When the (101) surface of Ba7 Bi2 O2 Sn1 (I4/mmm) (BaO-terminated, with Ba beneath and, on the other side, Ba-terminated, with Bi beneath) is calculated with r2SCAN+rVV10, the mean surface energy is 0.68 J/m² and the mean tensile surface stress averaged over directions is 0.4 N/m. When Ga vacancy in SrGa2Ge2O8 (P21/c) (site 4e at 0.43 0.08 0.73) is calculated with HSE (remark: further charges may be stable), the transition level above valence band (+2/+1) is 1.08 eV, the transition level below conduction band (+2/+1) is 4.06 eV, the transition level above valence band (+1/-1) is 2.20 eV, the transition level below conduction band (+1/-1) is 2.94 eV, the transition level above valence band (-1/-3) is 3.27 eV and the transition level below conduction band (-1/-3) is 1.88 eV. When the (100) surface of Ag3 Ga4 In1 La2 (P-4m2) (LaAgInGa2-terminated, with LaAg2Ga2 beneath) is calculated with r²SCAN, the work function is 4.05 eV. We ran r2SCAN with HSE06 band edges on the point defect Va(Sr) in Cu1 S1 Sc1 Se2 Sr1 (Cmcm) (in the growth that favours it most) (remark: further charges may be stable) and found that its formation energy with Fermi level in mid gap is -0.08 eV. We ran r2SCAN+rVV10 with HSE06 band edges on the point defect Va(Ge) in Ge1 S2 Tl1 (Pnma) (site 4c at 0.41 0.25 0.04) (remark: further charges may be stable) and found that its transition level above valence band (+2/-2) is 0.51 eV and its transition level below conduction band (+2/-2) is 1.60 eV. We ran r²SCAN on the (100) surface of Mn2Co21B6 (Fm-3m) (ending in half a plane of Mn over B) and found that its surface energy is 2.53 J/m². We ran HSE on a nearest-neighbor F(O)–Ca(Hf) pair in monoclinic HfO2 (remark: the host may rearrange around Ca_Hf–F_O(+1); the host may rearrange around Ca_Hf(0)) and found that its binding energy (positive if they attract) (Ca_Hf(0) + F_O(+1) → Ca_Hf–F_O(+1)) is 0.47 eV. When the (102) surface of GdBi2O4I (P4/mmm) (ending in O over O and GdBi2I, from the bulk band edges) is calculated with HSE, the ionization potential is 6.11 eV.